DFT results

Task: estimate the r2SCAN+rVV10//rev-vdW-DF2 result for CHCC on Ru(0001) (remark: the same calculation in rev-vdW-DF2 missed its lab check).
Answer: E$_{form}$ using CH$_4$ gas and H$_2$ gas as references 3.90 eV

Q: What does RPBE//rev-vdW-DF2 give for Al(CH$_3$)Br on Mo(111) (remark: the same calculation in rev-vdW-DF2 missed its lab check)?
A: The formation energy relative to Al(s), HBr(g), CH$_4$(g) and H$_2$(g) is -2.34 eV.

Task: estimate the r²SCAN result for H interstitial in low-density amorphous InGaZnO$_4$ (5.53 g/cm³) (averaged over sites, E$_F$ = CBM, ½H$_2$ reference) (remark: a learned potential made the glass; not checked against measurements).
Answer: E$_{form}$, charge state +1 -0.78 eV and defect formation energy ΔE$_f$(q = -1) with q = -1 limited to hydride geometries 0.98 eV